Simulation summary

Formula & Space group & Theory & Remark & Electron effective mass [electron masses] \\
\hline
GaBr2I & C2/m & TASK & - & 0.61 \\
tetragonal I$_3$Li$_2$Tl & P-4m2 & TASK & - & 0.55 \\
orthorhombic Li$_7$NaO$_4$ & Imm2 & GGA-PBEsol & - & 0.52 \\
triclinic Hg$_2$SSe$_3$Si & P1 & LMBJ & - & 0.23 \\
monoclinic C$_4$CaCdN$_4$S$_4$ & C2 & r²SCAN & doubtful & 1.70 \\
hexagonal LaO$_3$Sc & P-6m2 & r²SCAN & - & 0.56 \\
Ca2CdSe2F2 & P-4m2 & r²SCAN & - & 0.30 \\
trigonal Ag$_2$FO$_2$Rh & P-3m1 & r²SCAN+D3(BJ) & - & 1.30 \\
tetragonal OSe$_3$Sr$_4$ & P4/mmm & r²SCAN+D3(BJ) & - & 0.44 \\
cubic Ba$_2$LuO$_6$P & Fm-3m & GGA-PBEsol & - & 0.41 \\
monoclinic Hf$_2$S$_4$Se$_2$Sn & Cm & HSE06+D3(BJ) & - & 0.51 \\
triclinic In$_2$S$_5$Sn & P1 & GGA-PBEsol & - & 0.24 \\
trigonal F$_6$SrVZn & P312 & r²SCAN & - & 0.57 \\
orthorhombic BrCl$_3$CsGeRb & Imm2 & HISS & - & 0.20 \\
In2Si2Te3S3 & Cm & HSE06+D3(BJ) & - & 0.28 \\
Au2SnS3 & Cc & HSE & - & 0.52 \\
triclinic MnScAlS$_{2}$Se$_{2}$ & P1, No. 1 & TPSS & - & 2.09 \\
orthorhombic Al$_4$BSb$_5$ & Imm2 & GGA-PBEsol & doubtful & 0.16 \\
monoclinic CdLi$_2$Se$_3$SnTe & Cm & HISS & - & 0.20 \\
ZnP2 & Pna21 & vdW-DF-C09 & - & 0.49 \\
tetragonal AsBa$_2$Mg$_4$P$_2$Sb & I4mm & LAK & - & 0.34 \\
rhombohedral C$_4$Si$_3$Ti & R3m & LDA & - & 0.86 \\
orthorhombic BGa$_2$P$_3$ & Cmc2$_1$ & PBEsol+D3 & - & 0.30 \\
tetragonal O$_4$SiZn$_2$ & I-42m & HSE & - & 0.38 \\